Simulation summary

DFT (r2SCAN) gives the Ti5Ge3/SiGe(001) interface an interfacial energy of 1.15 J m⁻².

r2SCAN+rVV10 with HSE06 band edges predicts that Pnma Sb2S3(100) on Pnma YF3(010) has a valence band offset of Sb2S3 with respect to YF3 of 4.43 eV and a conduction band offset of Sb2S3 with respect to YF3 of -4.10 eV.